Calculated properties

Tc on Al's site in α-Al2O3 (R-3c) (charge -1, spin 1/2, about C3 symmetry) was studied in PBEsol on HSE06 geometries, where its net unpaired spin on all aluminum atoms combined equals 0.02 electrons, its net unpaired spin on all oxygen atoms combined equals 0.19 electrons and its net unpaired spin on all technetium atoms combined equals 0.79 electrons.